Calculated properties

A neutral zinc-on-lanthanum antisite defect (ZnLa) in La2RuZn3 (space group R-3m) (24-atom cell, chemical potentials of the pure elements) was studied in HSE06 (remark: doubtful: it includes the strain energy of another functional's geometry), where its E_form equals 0.3 eV.
Within r2SCAN+SOC, a neutral lead monovacancy (VPb) (site 1 of 3) in Pb5Sn3Te8 (space group Cmmm) (32-atom cell, chemical potentials of the pure elements) (remark: doubtful: it includes the strain energy of another functional's geometry) is found to have an E_form of 1.6 eV.